First-principles data

surface reaction SiHCl3(ads) → SiCl3(ads) + H(ads) on Co/Si-terminated CoSi(100) initially covered with PF3 at 4.3 per nm², supercell area of 1.17 nm² by optB88-vdW//rev-vdW-DF2 (remark: the same calculation in rev-vdW-DF2 missed its lab check on clean surfaces' barriers) → transition-state energy referenced to the vapor-phase reactant -0.50 eV
Si2Cl6* dissociation to SiCl2SiCl3* + Cl* over F-precovered (13.2 nm⁻²), Si-terminated C54-TiSi2(111), supercell area of 1.36 nm² by optB88-vdW//rev-vdW-DF2 (remark: the same calculation in rev-vdW-DF2 missed its lab check on clean surfaces' barriers; the layer has a lower arrangement that the search missed; the surface itself rearranges; counts from the reactant's rearranged layer; the top may be too high, as its layer is in a higher form than the reactant's; the search may have missed a lower arrangement of the layer; may include a further rebuilding of the surface; the layer is metastable; the barrier may be too low, as DFT didn't follow the whole path) → transition-state energy referenced to the vapor-phase reactant 0.58 eV
reaction Rh(EtCp)(cod)* → Rh(cyclo[CCH2CH2CHCHCH2CH2CH])(EtCp)* + H* on Rh(211) precovered with 1.1 (EtCp) per nm², 1.78 nm² cell, cod: 1,5-cyclooctadiene by RPBE//rev-vdW-DF2 (remark: DFT didn't follow the whole path) → transition-state energy referenced to the vapor-phase reactant 2.05 eV
N2H4(ad) → 2 NH2(ad) on Mo(110) (CO precoverage: 12.5 nm⁻²), supercell area of 1.12 nm² by r2SCAN+rVV10//rev-vdW-DF2 (remark: the same calculation in rev-vdW-DF2 missed its lab check on clean surfaces' barriers; any barrier to entering the layer is left out) → transition-state energy referenced to the vapor-phase reactant -0.57 eV
the reaction HCN* → CH* + N* on Ir(111) precovered with 3.9 N per nm², 1.03 nm² cell by RPBE//rev-vdW-DF2 (remark: the barrier may be too high, as the path starts above the reactants' lowest state; the layer rearranges into a higher form than its reference, and a lower one may exist; any barrier to entering the layer is left out) → transition-state energy referenced to the vapor-phase reactant 1.04 eV
Co(CH2CHCH2)(CO)3* → Co(CH2CHCH2)(CO)2* + CO* on H-precovered, Si-terminated CoSi2(111) (8.1 H/nm²), supercell area of 1.49 nm² by optB88-vdW//rev-vdW-DF2 (remark: the same calculation in rev-vdW-DF2 missed its lab check on clean surfaces' barriers; the layer has a lower arrangement that the search missed; any barrier to entering the layer is left out) → transition-state energy referenced to the vapor-phase reactant -1.31 eV
the reaction Ru(cymene)(chd)* → Ru(chd)* + cymene* on Ru(10-15) precovered with 5.9 CO per nm², 1.69 nm² cell, chd: 1,3-cyclohexadiene, cymene: p-cymene by r2SCAN+rVV10//rev-vdW-DF2 (remark: the same calculation in rev-vdW-DF2 missed its lab check on clean surfaces' barriers; the barrier may be too high, as the path starts above the reactants' lowest state; any barrier to entering the layer is left out; only an estimate, as no saddle converged) → transition-state energy referenced to the vapor-phase reactant -3.76 eV
surface reaction SiHCl3(ads) → SiCl3(ads) + H(ads) on Ni/Si-terminated NiSi(111) initially covered with PF3 at 2.6 per nm², supercell area of 1.16 nm² by RPBE//rev-vdW-DF2 → transition-state energy referenced to the vapor-phase reactant 1.74 eV, transition-state destabilization relative to the clean surface, both energies referenced to the gas (positive = less stable) 1.02 eV
SiHCl3* → SiHCl2* + Cl* on the Si-terminated tetragonal WSi2(112) surface with 9.6 CO/nm² preadsorbed, supercell area of 1.24 nm² by rev-vdW-DF2 (remark: this method missed its lab check on clean surfaces' barriers; the layer has a lower arrangement that the search missed; the surface itself rearranges; counts from the reactant's rearranged layer; the top may be too high, as its layer is in a higher form than the reactant's; the search may have missed a lower arrangement of the layer; may include a further rebuilding of the surface; the layer is metastable) → transition-state energy referenced to the vapor-phase reactant 0.78 eV
fragmentation of adsorbed MoI4 into adsorbed MoI3 and one iodine adatom on the Si-terminated (112) face of tetragonal MoSi2 with silicon predeposited at an areal density of 16.9 atoms/nm², supercell area of 1.24 nm² by r2SCAN+rVV10//rev-vdW-DF2 (remark: the same calculation in rev-vdW-DF2 missed its lab check on clean surfaces' barriers; the layer has a lower arrangement that the search missed; the surface itself rearranges; counts from the reactant's rearranged layer) → transition-state energy referenced to the vapor-phase reactant -3.40 eV
reaction Cu(hfac)2* → Cu(hfac)* + hfac* on Al-terminated θ-CuAl2(001) precovered with 1.6 CH3CH(CH2)CH3 per nm², 1.83 nm² cell, hfac: hexafluoroacetylacetonate by RPBE//rev-vdW-DF2 (remark: the layer has a lower arrangement that the search missed; the saddle has no imaginary mode on a rigid slab; the surface itself rearranges; the top lies below the separated reactants or products) → transition-state energy referenced to the vapor-phase reactant -2.16 eV, transition-state destabilization relative to the clean surface, both energies referenced to the gas (positive = less stable) 0.83 eV
reaction NiCp(NO)* → Ni(cyclo[CCHCHCHCH])(NO)* + H* on Si-terminated NiSi2(111) precovered with 5.2 I per nm², supercell area of 1.15 nm² by optB88-vdW//rev-vdW-DF2 (remark: the same calculation in rev-vdW-DF2 missed its lab check on clean surfaces' barriers) → transition-state energy referenced to the vapor-phase reactant 0.51 eV
the reaction Sc(acac)3* → Sc(acac)2* + acac* on Al/Sc-terminated Al3Sc(111) precovered with 15.3 Al per nm², 2.03 nm² cell, acac: acetylacetonate by optB88-vdW//rev-vdW-DF2 (remark: the same calculation in rev-vdW-DF2 missed its lab check on clean surfaces' barriers; the barrier may be far too high, as the path may not begin at the reactant's lowest pose; the surface itself rearranges; DFT didn't follow the whole path) → transition-state energy referenced to the vapor-phase reactant -1.77 eV